Simulation summary

We ran r2SCAN with HSE06 band edges on a fluorine dopant on an oxygen site (FO) in barium pentatitanate (BaTi5O11) (P21/c, no. 14) (4e Wyckoff site, (x, y, z) = (0.21, 0.57, 0.67)) (remark: further charges may be stable) and found that its transition level above valence band (+1/0) is 3.67 eV and its transition level below conduction band (+1/0) is 0.61 eV.